Calculated properties

At the DFT (PBEsol) level, Bi$_{2}$O$_{2}$Se in I4/mmm shows an incompressibility of 87 GPa.
According to PET-OMAD-S+D3(BJ) (machine-learned potential), Sr2ZnAsBi in P21/m has an incompressibility of 32 GPa.
According to PET-OMat-S (machine-learned potential), ordered Sc$_{0.5}$In$_{0.5}$N in Pmm2 has an incompressibility of 177 GPa.
At the DFT (PBEsol) level, VTiGe$_{4}$ in C2/m shows an incompressibility of 132 GPa.
At the DFT (PBEsol) level, ordered ZrTe$_{0.5}$Se$_{0.5}$ in Imma (remark: doubtful: it relaxed to a cell whose proportions differ from the given one's by over 8%) shows an incompressibility of 55 GPa.
According to DFT (PBEsol), rhombohedral Na2AgTlCl6 in R3, #146 has an incompressibility of 30 GPa.
At the DFT (PBEsol) level, ordered W$_{0.5}$Mo$_{0.5}$Rh in P4/mmm shows an incompressibility of 310 GPa.
At the MACE-MPA-0 (machine-learned potential) level, FeCr$_{2}$SnO$_{6}$ in R3 shows an incompressibility of 179 GPa.
According to vdW-DF2, ordered Cd$_{0.25}$Zn$_{0.75}$Se$_{0.75}$Te$_{0.25}$ in R3m has an incompressibility of 41 GPa.
According to PET-OMat-S (machine-learned potential), HfMnAu$_{4}$ in C2/m has an incompressibility of 135 GPa.
At the GAM level, Pb$_{3}$CdS$_{4}$ in Pmmm shows an incompressibility of 48 GPa.
At the DFT (PBEsol) level, Zr2TiRh9 in P-3m1 shows an incompressibility of 245 GPa.
At the rVV10 level, ordered In$_{0.25}$Al$_{0.75}$Te in P6$_{3}$mc shows an incompressibility of 25 GPa.
According to DFT (PBEsol), ordered Sr$_{0.5}$Ca$_{0.5}$LiP in P$\bar{3}$m1 has an incompressibility of 50 GPa.
According to DFT (PBEsol), GaSiO$_{3}$ in P$\bar{3}$1m has an incompressibility of 149 GPa.
According to HISS+SOC, ordered AgGaS$_{0.5}$Te$_{1.5}$ in C2 has an incompressibility of 51 GPa.
At the PET-OMAD-S (machine-learned potential) level, La$_{6}$MoS$_{12}$ in R$\bar{3}$ shows an incompressibility of 38 GPa.
According to PET-OMAD-S (machine-learned potential), In$_{2}$SbS in P4/mmm has an incompressibility of 59 GPa.
According to PET-OMAD-S (machine-learned potential), ordered Mg$_{0.375}$Cd$_{0.125}$Zn$_{0.5}$Se in P3m1 has an incompressibility of 53 GPa.
At the DFT (PBEsol) level, KLiMgTe$_{2}$ in I$\bar{4}$m2 shows an incompressibility of 20 GPa.
According to PET-OMAD-S (machine-learned potential), Ba$_{2}$Ag in P$\bar{3}$m1 has an incompressibility of 12 GPa.
According to DFT (PBEsol), La$_{4}$Cd$_{3}$Ga in R$\bar{3}$m has an incompressibility of 52 GPa.
At the DFT (PBEsol) level, Sr2CoRuFe2Si4 in C222 shows an incompressibility of 85 GPa.
According to DFT (PBEsol), BaIrPdO$_{6}$ in P312 has an incompressibility of 93 GPa.